First-principles data

| formula | theory | nitrogen–nitrogen distance in the transition structure (bond being broken) [Å] | TS imaginary mode frequency with a frozen slab (absolute value) [cm^-1] | Q_ads^TS (Bader, net) [e] | zero-point vibrational energy correction to the forward reaction barrier [eV] |
|---|---|---|---|---|---|
| N2* dissociation to 2 N* on Mo(111) | rev-vdW-DF2 | 1.68 | 520 | -1.91 | -0.04 |
| reaction N2H4* → 2 NH2* on N-terminated ε-TaN(10-11) | rev-vdW-DF2 | 1.72 | 662 | -0.19 | -0.10 |
| NH2N* dissociation to NH2* + N* at the (110) surface of tungsten | rev-vdW-DF2 | 1.79 | 533 | -1.11 | -0.08 |
| dissociation of adsorbed NHNH into 2 adsorbed NH on the N/Ti-terminated TiN(100) surface | rev-vdW-DF2 | 2.02 | 618 | -1.21 | -0.14 |